Computed values

When a Ga atom (bonded to 4 O; 2.93 Å from the defect) at an O vacancy holding one H (charge -1; as H on metal; the missing O was bonded to 3 Ga; nearest metals Ga at 1.9 Å, Ga at 2.0 Å, Ga at 2.5 Å, Ga at 2.9 Å and Zn at 3.0 Å) in amorphous GaZnO_x (Ga/Zn = 5/1) is calculated with LAK on r²SCAN geometries (remark: such values missed their lab check; a learned potential made the glass; metals trap two of the electrons; includes a lasting rearrangement of the glass), the ⁷¹Ga quadrupole coupling C_Q (eQV_zz/h) is 11.6 MHz.
When a Ga atom (with a share of the trapped electrons; neighbours O at 1.93, 2.01, 2.01 and 2.08 Å; nearest metal Ga at 2.65 Å; 1.6 Å from the defect) at an O vacancy (charge 0; the missing O was bonded to 2 Ga and 2 Zn; nearest metals Ga at 1.5 Å, Ga at 1.6 Å, Zn at 2.5 Å, Zn at 2.8 Å and Zn at 3.3 Å) in amorphous In-Ga-Zn oxide (In:Ga:Zn = 1:1:4) is calculated with r2SCAN (remark: such values missed their lab check; a learned potential made the glass; includes a lasting rearrangement of the glass; the sign means little, as η is near 1), the ⁷¹Ga quadrupole coupling C_Q (eQV_zz/h) is -7.0 MHz and the η (EFG) is 0.96.
When a Ga atom (bonded to 4 O; 3.83 Å from the defect) at an O vacancy with one H 2.8 Å away (charge -1; as H on metal; the missing O was bonded to 1 Ga and 2 Zn; the metals nearest to the vacant site are Zn at 1.5 Å, Ga at 1.6 Å, Zn at 1.9 Å, Zn at 3.2 Å and Zn at 3.5 Å) in amorphous Ga-Zn oxide (Ga:Zn = 1:5) is calculated with HSE06 on r²SCAN geometries (remark: such values missed their lab check; a learned potential made the glass; metals trap two of the electrons, and in HSE06 such forms are almost never as stable as charge +1), the ⁷¹Ga quadrupole coupling C_Q (eQV_zz/h) is 16.7 MHz.
When a Ga atom (bonded to 5 O and 1 H; to 5 O without the defect; 2.10 Å from the defect) at an O vacancy with two H 3.5 and 4.1 Å away (charge 0; as two H on metals; the missing O was bonded to 1 In and 2 Ga; the metals nearest to the vacant site are Ga at 2.0 Å, In at 2.0 Å, Ga at 2.3 Å, In at 3.0 Å and In at 3.5 Å) in amorphous InGaO_x (In/Ga = 1/2) is calculated with LAK on r²SCAN geometries (remark: such values missed their lab check; a learned potential made the glass), the ⁷¹Ga quadrupole coupling C_Q (eQV_zz/h) is -21.6 MHz.
We ran r2SCAN on a Ga atom (bonded to 4 O; to 5 O without the defect; 3.42 Å from the defect) at an O vacancy (charge +2; the missing O was bonded to 2 Ga and 1 Zn; nearest metals Ga at 2.3 Å, Ga at 2.5 Å, Ga at 2.6 Å, Zn at 3.1 Å and Ga at 3.4 Å) in amorphous GaZnO_x (Ga/Zn = 2/1) (remark: such values missed their lab check; a learned potential made the glass) and found that its ⁷¹Ga quadrupole coupling C_Q (eQV_zz/h) is 13.9 MHz and its η (EFG) is 0.75.
We ran r2SCAN on a Ga atom (bonded to 4 O at 1.86 to 1.90 Å) in amorphous mixed oxide of indium, gallium and zinc in the atomic proportions 2:3:1 (defect-free, quenched sample 5) (remark: such values missed their lab check; a learned potential made the glass; the sign means little, as η is near 1) and found that its ⁷¹Ga quadrupole coupling C_Q (eQV_zz/h) is -13.4 MHz and its η (EFG) is 0.98.
When a Ga atom (bonded to 4 O; 3.34 Å from the defect) at an O vacancy (charge +2; the missing O was bonded to 2 In and 1 Ga; nearest metals In at 2.2 Å, Ga at 2.8 Å, In at 3.0 Å, Zn at 3.2 Å and Ga at 3.3 Å) in amorphous mixed oxide of indium, gallium and zinc in the atomic proportions 1:3:2 is calculated with HSE06 on r²SCAN geometries (remark: such values missed their lab check; a learned potential made the glass), the ⁷¹Ga quadrupole coupling C_Q (eQV_zz/h) is 14.9 MHz.
We ran LAK on r²SCAN geometries on a Ga atom (bonded to 5 O; 3.49 Å from the defect) at an O vacancy with one H 3.6 Å away (charge -1; as H on metal; the missing O was bonded to 2 In and 1 Zn; the metals nearest to the vacant site are In at 1.6 Å, In at 2.1 Å, In at 2.2 Å, Zn at 2.6 Å and Zn at 3.1 Å) in amorphous mixed oxide of indium, gallium and zinc in the atomic proportions 3:1:1 (remark: such values missed their lab check; a learned potential made the glass; it may ionize in a larger cell; metals trap two of the electrons, and in HSE06 such forms are almost never as stable as charge +1; the sign means little, as η is near 1) and found that its ⁷¹Ga quadrupole coupling C_Q (eQV_zz/h) is 22.8 MHz.